transition-state theory on ωB97M-V//PBE0-D3(BJ) predicts that the gas-phase reaction ZrI4 + H2O → ZrI3(OH) + HI (remark: not checked against measurements; the barrier from the reactants' complex may be much higher) has a log10(k_obs/s⁻¹) under pseudo-first-order conditions, 100 Pa co-reactant, 200 °C of 1.2, a log10(k_obs/s⁻¹) under pseudo-first-order conditions, 100 Pa co-reactant, 300 °C of 1.6 and a log10(k_obs/s⁻¹) under pseudo-first-order conditions, 100 Pa co-reactant, 400 °C of 1.9.
transition-state theory on ωB97M(2)//PBE0-D3(BJ) gives the gas-phase reaction GeEt4 + H2O → GeEt3(OH) + C2H6 (remark: not checked against measurements; the barrier from the reactants' complex may be much higher) a log10(k_obs/s⁻¹) under pseudo-first-order conditions, 100 Pa co-reactant, 200 °C of -21.4, a log10(k_obs/s⁻¹) under pseudo-first-order conditions, 100 Pa co-reactant, 300 °C of -17.1 and a log10(k_obs/s⁻¹) under pseudo-first-order conditions, 100 Pa co-reactant, 400 °C of -14.1.
transition-state theory on r²SCAN-D4//PBE0-D3(BJ) gives the gas-phase reaction TaCl5 + NH3 → TaCl4(NH2) + HCl (remark: not checked against measurements; the barrier from the reactants' complex may be much higher) a log10(k_obs/s⁻¹) under pseudo-first-order conditions, 100 Pa co-reactant, 200 °C of 0.1, a log10(k_obs/s⁻¹) under pseudo-first-order conditions, 100 Pa co-reactant, 300 °C of 0.6 and a log10(k_obs/s⁻¹) under pseudo-first-order conditions, 100 Pa co-reactant, 400 °C of 0.9.
transition-state theory on r²SCAN-D4//PBE0-D3(BJ) gives the gas-phase reaction Ru(EtCp)2 + NH3 → Ru(EtCp)(NH2) + EtCpH (remark: not checked against measurements; the saddle lies below the separated products; the barrier from the reactants' complex may be much higher) a log10(k_obs/s⁻¹) under pseudo-first-order conditions, 100 Pa co-reactant, 200 °C of -21.1, a log10(k_obs/s⁻¹) under pseudo-first-order conditions, 100 Pa co-reactant, 300 °C of -15.6 and a log10(k_obs/s⁻¹) under pseudo-first-order conditions, 100 Pa co-reactant, 400 °C of -12.4.
transition-state theory on r²SCAN-D4//PBE0-D3(BJ) predicts that the gas-phase reaction TiI4 + SiH4 → TiHI3 + SiH3I (remark: not checked against measurements; the saddle lies below the separated products) has a log10(k_obs/s⁻¹) under pseudo-first-order conditions, 100 Pa co-reactant, 200 °C of -9.3, a log10(k_obs/s⁻¹) under pseudo-first-order conditions, 100 Pa co-reactant, 300 °C of -7.1 and a log10(k_obs/s⁻¹) under pseudo-first-order conditions, 100 Pa co-reactant, 400 °C of -5.6.
transition-state theory on CCSD(T)//PBE0-D3(BJ) predicts that the gas-phase reaction Pt(MeCp)Me3 + NH3 → Pt(MeCp)Me2(NH2) + CH4 (remark: not checked against measurements; the barrier from the reactants' complex may be much higher) has a log10(k_obs/s⁻¹) under pseudo-first-order conditions, 100 Pa co-reactant, 200 °C of -20.3, a log10(k_obs/s⁻¹) under pseudo-first-order conditions, 100 Pa co-reactant, 300 °C of -16.3 and a log10(k_obs/s⁻¹) under pseudo-first-order conditions, 100 Pa co-reactant, 400 °C of -13.5.
transition-state theory on ωB97M(2)//PBE0-D3(BJ) gives the gas-phase reaction Ni(dmamp)2 + HF → NiF(dmamp) + Hdmamp (dmamp: 1-dimethylamino-2-methyl-2-propoxo) (remark: not checked against measurements; the saddle lies below the separated products; far from the other functionals; a ground state's spin is unsure; the reactants first form a complex; the products need a change of spin; the barrier from the reactants' complex may be much higher) a log10(k_obs/s⁻¹) under pseudo-first-order conditions, 100 Pa co-reactant, 200 °C of -0.5, a log10(k_obs/s⁻¹) under pseudo-first-order conditions, 100 Pa co-reactant, 300 °C of 1.6 and a log10(k_obs/s⁻¹) under pseudo-first-order conditions, 100 Pa co-reactant, 400 °C of 1.8.
transition-state theory on ωB97M-V//PBE0-D3(BJ) predicts that the gas-phase reaction WCl5 + NH3 → WCl4(NH2) + HCl (remark: not checked against measurements; spin-orbit coupling is treated only roughly; the barrier from the reactants' complex may be much higher) has a log10(k_obs/s⁻¹) under pseudo-first-order conditions, 100 Pa co-reactant, 200 °C of 0.5, a log10(k_obs/s⁻¹) under pseudo-first-order conditions, 100 Pa co-reactant, 300 °C of 0.9 and a log10(k_obs/s⁻¹) under pseudo-first-order conditions, 100 Pa co-reactant, 400 °C of 1.2.
transition-state theory on ωB97M-V//PBE0-D3(BJ) gives the gas-phase reaction Sc(dmap)3 + H2O → Sc(OH)(dmap)2 + Hdmap (dmap: 1-dimethylamino-2-propoxo) (remark: not checked against measurements; the saddle lies below the separated products; the reactants first form a complex; the barrier from the reactants' complex may be much higher) a log10(k_obs/s⁻¹) under pseudo-first-order conditions, 100 Pa co-reactant, 200 °C of 3.6, a log10(k_obs/s⁻¹) under pseudo-first-order conditions, 100 Pa co-reactant, 300 °C of 3.3 and a log10(k_obs/s⁻¹) under pseudo-first-order conditions, 100 Pa co-reactant, 400 °C of 3.0.
transition-state theory on ωB97M-V//PBE0-D3(BJ) gives the gas-phase reaction SiH2(NHtBu)2 + NH3 → SiH2(NH2)(NHtBu) + tBuNH2 (remark: not checked against measurements; the barrier from the reactants' complex may be much higher) a log10(k_obs/s⁻¹) under pseudo-first-order conditions, 100 Pa co-reactant, 200 °C of -11.2, a log10(k_obs/s⁻¹) under pseudo-first-order conditions, 100 Pa co-reactant, 300 °C of -8.9 and a log10(k_obs/s⁻¹) under pseudo-first-order conditions, 100 Pa co-reactant, 400 °C of -7.3.
transition-state theory on ωB97M-V//PBE0-D3(BJ) gives the gas-phase reaction AlMe3 + H2S → AlMe2(SH) + CH4 (remark: not checked against measurements; the barrier from the reactants' complex may be much higher) a log10(k_obs/s⁻¹) under pseudo-first-order conditions, 100 Pa co-reactant, 200 °C of -0.3, a log10(k_obs/s⁻¹) under pseudo-first-order conditions, 100 Pa co-reactant, 300 °C of 0.3 and a log10(k_obs/s⁻¹) under pseudo-first-order conditions, 100 Pa co-reactant, 400 °C of 0.7.
transition-state theory on r²SCAN-D4//PBE0-D3(BJ) gives the gas-phase reaction InCp + H2O → In(OH) + CpH (remark: not checked against measurements; the saddle lies below the separated products; the barrier from the reactants' complex may be much higher) a log10(k_obs/s⁻¹) under pseudo-first-order conditions, 100 Pa co-reactant, 200 °C of -1.9, a log10(k_obs/s⁻¹) under pseudo-first-order conditions, 100 Pa co-reactant, 300 °C of -0.9 and a log10(k_obs/s⁻¹) under pseudo-first-order conditions, 100 Pa co-reactant, 400 °C of -0.3.
transition-state theory on ωB97M(2)//PBE0-D3(BJ) gives the gas-phase reaction NiBr2 + SiH4 → NiHBr + SiH3Br (remark: not checked against measurements; the saddle lies below the separated products; the program warned about an electronic state; oxidative addition wasn't searched) a log10(k_obs/s⁻¹) under pseudo-first-order conditions, 100 Pa co-reactant, 200 °C of -2.6, a log10(k_obs/s⁻¹) under pseudo-first-order conditions, 100 Pa co-reactant, 300 °C of -1.3 and a log10(k_obs/s⁻¹) under pseudo-first-order conditions, 100 Pa co-reactant, 400 °C of -0.4.
transition-state theory on PBE0-D3(BJ) gives the gas-phase reaction TiCp(OMe)3 + SiH4 → TiCpH(OMe)2 + SiH3(OMe) (remark: not checked against measurements; the saddle lies below the separated products) a log10(k_obs/s⁻¹) under pseudo-first-order conditions, 100 Pa co-reactant, 200 °C of -3.9, a log10(k_obs/s⁻¹) under pseudo-first-order conditions, 100 Pa co-reactant, 300 °C of -3.0 and a log10(k_obs/s⁻¹) under pseudo-first-order conditions, 100 Pa co-reactant, 400 °C of -2.3.
transition-state theory on PBE0-D3(BJ) gives the gas-phase reaction SiMe2(OMe)2 + H2O → SiMe2(OH)(OMe) + MeOH (remark: not checked against measurements; the barrier from the reactants' complex may be much higher) a log10(k_obs/s⁻¹) under pseudo-first-order conditions, 100 Pa co-reactant, 200 °C of -9.7, a log10(k_obs/s⁻¹) under pseudo-first-order conditions, 100 Pa co-reactant, 300 °C of -7.7 and a log10(k_obs/s⁻¹) under pseudo-first-order conditions, 100 Pa co-reactant, 400 °C of -6.2.
transition-state theory on ωB97M-V//PBE0-D3(BJ) gives the gas-phase reaction BEt3 + HF → BEt2F + C2H6 (remark: not checked against measurements; the barrier from the reactants' complex may be much higher) a log10(k_obs/s⁻¹) under pseudo-first-order conditions, 100 Pa co-reactant, 200 °C of -5.5, a log10(k_obs/s⁻¹) under pseudo-first-order conditions, 100 Pa co-reactant, 300 °C of -4.0 and a log10(k_obs/s⁻¹) under pseudo-first-order conditions, 100 Pa co-reactant, 400 °C of -3.0.
transition-state theory on ωB97M-V//PBE0-D3(BJ) gives the gas-phase reaction WCl5 + H2 → WHCl4 + HCl (remark: not checked against measurements; spin-orbit coupling is treated only roughly) a log10(k_obs/s⁻¹) under pseudo-first-order conditions, 100 Pa co-reactant, 200 °C of -8.1, a log10(k_obs/s⁻¹) under pseudo-first-order conditions, 100 Pa co-reactant, 300 °C of -6.0 and a log10(k_obs/s⁻¹) under pseudo-first-order conditions, 100 Pa co-reactant, 400 °C of -4.5.
transition-state theory on ωB97M(2)//PBE0-D3(BJ) gives the gas-phase reaction WO2F2 + NH3 → WO2F(NH2) + HF (remark: not checked against measurements; the saddle lies below the separated products; the barrier from the reactants' complex may be much higher) a log10(k_obs/s⁻¹) under pseudo-first-order conditions, 100 Pa co-reactant, 200 °C of -0.9, a log10(k_obs/s⁻¹) under pseudo-first-order conditions, 100 Pa co-reactant, 300 °C of -0.3 and a log10(k_obs/s⁻¹) under pseudo-first-order conditions, 100 Pa co-reactant, 400 °C of 0.2.
transition-state theory on CCSD(T)//PBE0-D3(BJ) predicts that the gas-phase reaction AlHMe2 + H2O → AlMe2(OH) + H2 (remark: not checked against measurements; the reactants first form a complex; the barrier from the reactants' complex may be much higher) has a log10(k_obs/s⁻¹) under pseudo-first-order conditions, 100 Pa co-reactant, 200 °C of 4.6, a log10(k_obs/s⁻¹) under pseudo-first-order conditions, 100 Pa co-reactant, 300 °C of 4.3 and a log10(k_obs/s⁻¹) under pseudo-first-order conditions, 100 Pa co-reactant, 400 °C of 4.1.
transition-state theory on ωB97M(2)//PBE0-D3(BJ) predicts that the gas-phase reaction Si3H8 + H2O → SiH(SiH3)2(OH) + H2 (remark: not checked against measurements; the barrier from the reactants' complex may be much higher) has a log10(k_obs/s⁻¹) under pseudo-first-order conditions, 100 Pa co-reactant, 200 °C of -14.6, a log10(k_obs/s⁻¹) under pseudo-first-order conditions, 100 Pa co-reactant, 300 °C of -11.5 and a log10(k_obs/s⁻¹) under pseudo-first-order conditions, 100 Pa co-reactant, 400 °C of -9.4.
transition-state theory on PBE0-D3(BJ) predicts that the gas-phase reaction Ir(EtCp)(cod) + HF → IrF(cod) + EtCpH (cod: 1,5-cyclooctadiene) (remark: not checked against measurements; the saddle lies below the separated products; the barrier from the reactants' complex may be much higher) has a log10(k_obs/s⁻¹) under pseudo-first-order conditions, 100 Pa co-reactant, 200 °C of -10.5, a log10(k_obs/s⁻¹) under pseudo-first-order conditions, 100 Pa co-reactant, 300 °C of -7.0 and a log10(k_obs/s⁻¹) under pseudo-first-order conditions, 100 Pa co-reactant, 400 °C of -5.0.
transition-state theory on PBE0-D3(BJ) gives the gas-phase reaction InMe2(OiPr) + H2O → InMe2(OH) + iPrOH (remark: not checked against measurements; the saddle lies below the separated products; the reactants first form a complex; the barrier from the reactants' complex may be much higher; at the collision or kT/h limit) a log10(k_obs/s⁻¹) under pseudo-first-order conditions, 100 Pa co-reactant, 300 °C of 6.9.
transition-state theory on ωB97M(2)//PBE0-D3(BJ) gives the gas-phase reaction SiMe3(NEt2) + H2O → SiMe2(NEt2)(OH) + CH4 (remark: not checked against measurements; the barrier from the reactants' complex may be much higher) a log10(k_obs/s⁻¹) under pseudo-first-order conditions, 100 Pa co-reactant, 200 °C of -20.0, a log10(k_obs/s⁻¹) under pseudo-first-order conditions, 100 Pa co-reactant, 300 °C of -16.3 and a log10(k_obs/s⁻¹) under pseudo-first-order conditions, 100 Pa co-reactant, 400 °C of -13.7.
transition-state theory on ωB97M-V//PBE0-D3(BJ) gives the gas-phase reaction Si(OiPr)4 + HF → SiF(OiPr)3 + iPrOH (remark: not checked against measurements; the barrier from the reactants' complex may be much higher) a log10(k_obs/s⁻¹) under pseudo-first-order conditions, 100 Pa co-reactant, 200 °C of -3.1, a log10(k_obs/s⁻¹) under pseudo-first-order conditions, 100 Pa co-reactant, 300 °C of -2.1 and a log10(k_obs/s⁻¹) under pseudo-first-order conditions, 100 Pa co-reactant, 400 °C of -1.4.
transition-state theory on PBE0-D3(BJ) gives the gas-phase reaction Hf(OMe)4 + HF → HfF(OMe)3 + MeOH (remark: not checked against measurements; the reactants first form a complex; the barrier from the reactants' complex may be much higher; at the collision or kT/h limit) a log10(k_obs/s⁻¹) under pseudo-first-order conditions, 100 Pa co-reactant, 300 °C of 6.9.
transition-state theory on ωB97M(2)//PBE0-D3(BJ) gives the gas-phase reaction NbF5 + H2 → NbHF4 + HF (remark: not checked against measurements; the saddle lies below the separated products) a log10(k_obs/s⁻¹) under pseudo-first-order conditions, 100 Pa co-reactant, 200 °C of -12.7, a log10(k_obs/s⁻¹) under pseudo-first-order conditions, 100 Pa co-reactant, 300 °C of -9.7 and a log10(k_obs/s⁻¹) under pseudo-first-order conditions, 100 Pa co-reactant, 400 °C of -7.7.
transition-state theory on PBE0-D3(BJ) predicts that the gas-phase reaction GaBr3 + HF → GaFBr2 + HBr (remark: not checked against measurements; the saddle lies below the separated products; the barrier from the reactants' complex may be much higher) has a log10(k_obs/s⁻¹) under pseudo-first-order conditions, 100 Pa co-reactant, 200 °C of 0.8, a log10(k_obs/s⁻¹) under pseudo-first-order conditions, 100 Pa co-reactant, 300 °C of 1.2 and a log10(k_obs/s⁻¹) under pseudo-first-order conditions, 100 Pa co-reactant, 400 °C of 1.5.
transition-state theory on CCSD(T)//PBE0-D3(BJ) gives the gas-phase reaction PCl3 + NH3 → PCl2(NH2) + HCl (remark: not checked against measurements; the barrier from the reactants' complex may be much higher) a log10(k_obs/s⁻¹) under pseudo-first-order conditions, 100 Pa co-reactant, 200 °C of -2.3, a log10(k_obs/s⁻¹) under pseudo-first-order conditions, 100 Pa co-reactant, 300 °C of -1.4 and a log10(k_obs/s⁻¹) under pseudo-first-order conditions, 100 Pa co-reactant, 400 °C of -0.8.
transition-state theory on CCSD(T)//PBE0-D3(BJ) gives the gas-phase reaction HfEt4 + H2O → HfEt3(OH) + C2H6 (remark: not checked against measurements; the reactants first form a complex; the barrier from the reactants' complex may be much higher) a log10(k_obs/s⁻¹) under pseudo-first-order conditions, 100 Pa co-reactant, 200 °C of 3.3, a log10(k_obs/s⁻¹) under pseudo-first-order conditions, 100 Pa co-reactant, 300 °C of 3.0 and a log10(k_obs/s⁻¹) under pseudo-first-order conditions, 100 Pa co-reactant, 400 °C of 2.8.
transition-state theory on ωB97M-V//PBE0-D3(BJ) gives the gas-phase reaction InEt3 + H2S → InEt2(SH) + C2H6 (remark: not checked against measurements; the barrier from the reactants' complex may be much higher) a log10(k_obs/s⁻¹) under pseudo-first-order conditions, 100 Pa co-reactant, 200 °C of -2.0, a log10(k_obs/s⁻¹) under pseudo-first-order conditions, 100 Pa co-reactant, 300 °C of -1.3 and a log10(k_obs/s⁻¹) under pseudo-first-order conditions, 100 Pa co-reactant, 400 °C of -0.8.
transition-state theory on ωB97M(2)//ωB97M-V predicts that the gas-phase reaction Rh(thd)(CO)2 + H2 → RhH(CO)2 + Hthd (thd: 2,2,6,6-tetramethyl-3,5-heptanedionato) (remark: not checked against measurements; the saddle lies below the separated products; oxidative addition wasn't searched) has a log10(k_obs/s⁻¹) under pseudo-first-order conditions, 100 Pa co-reactant, 200 °C of -9.4, a log10(k_obs/s⁻¹) under pseudo-first-order conditions, 100 Pa co-reactant, 300 °C of -7.0 and a log10(k_obs/s⁻¹) under pseudo-first-order conditions, 100 Pa co-reactant, 400 °C of -5.3.
transition-state theory on ωB97M-V//PBE0-D3(BJ) predicts that the gas-phase reaction Sr(C5Me5)2 + HF → Sr(C5Me5)F + C5Me5H (remark: not checked against measurements; the saddle lies below the separated products; the reactants first form a complex; the barrier from the reactants' complex may be much higher) has a log10(k_obs/s⁻¹) under pseudo-first-order conditions, 100 Pa co-reactant, 400 °C of 6.5.